First-principles data

When AlBN₂ [P6̄m2, no. 187] is calculated with rev-vdW-DF2, the mean atomic volume is 12.4 Å3/atom.